DFT results

DFT-LDA gives Ge$_{In}$ in tetragonal InAlP$_{2}$ (I-42d, tetragonal) (1 out of 8) (remark: doubtful: it includes the strain energy of another functional's geometry) a substitution energy of 1.1 eV.
PET-OMat-S (machine-learned potential) predicts that Sb$_{Se}$ in trigonal CdZn$_{7}$S$_{7}$Se (P3m1, trigonal) (1 out of 4) has a substitution energy of 2.0 eV.
r²SCAN predicts that Lu$_{Gd}$ in M-type GdTaO$_{4}$ (C2/c, monoclinic) (1 out of 4) has a substitution energy of 0.0 eV.
GGA-PBEsol predicts that Pb substituting for Ag in HfZrAg (P4/nmm) (1 in 8) has a substitution energy of 0.0 eV.
r²SCAN predicts that Pt$_{Sn}$ in tetragonal Sn$_{6}$SiO$_{8}$ (I-4m2, tetragonal) (1 out of 12) has a substitution energy of 3.8 eV.
DFT-LDA predicts that C substituting for N (next to 2 In, 3 Sc and 1 Y) in Y3Sc2InN6 (Cm) (1 in 12) (remark: doubtful: it includes the strain energy of another functional's geometry) has a substitution energy of 4.4 eV.
r²SCAN gives Ge$_{Ga}$ (site 4 of 4) in triclinic Ga$_{7}$Al$_{3}$ (P-1, triclinic) (1 out of 28) (remark: doubtful: it includes the strain energy of another functional's geometry) a substitution energy of 0.4 eV.
HSE gives Lu$_{Y}$ in cubic YRhSb (F-43m, cubic) (1 out of 8) (remark: doubtful: it includes the strain energy of another functional's geometry) a substitution energy of 0.1 eV.